Calculated properties

Crystal & Space group & System & Functional & Remark & ²⁵Mg isotropic hyperfine coupling constant [MHz] & Anisotropic ²⁵Mg hyperfine coupling constant b (A∥ = a + 2b) [MHz] \\
\hline
MgO & Fm-3m & Sc on Mg's site next to a vacancy of Mg, charge 0, spin 1/2, about Cs symmetry, nucleus: Mg with 6 O at 2.01 to 2.22 Å, 2.22 Å from the atom with the most spin & DFT-HSE06 & HSE06, which gave the structure, may spread the hole too far; the isotropic part lacks core polarization & 5.55 & -0.83 \\
wurtzite AlN & P63mc & Mg on Al's site next to Zn on Al's site, charge +1, spin 3/2, about C1 symmetry, nucleus: Mg with 4 N at 1.98 to 2.25 Å, part of the defect, 2.25 Å from the atom with the most spin & PBEsol on HSE06 geometries & the ground state is unsure; the isotropic part lacks core polarization & 2.41 & -0.46 \\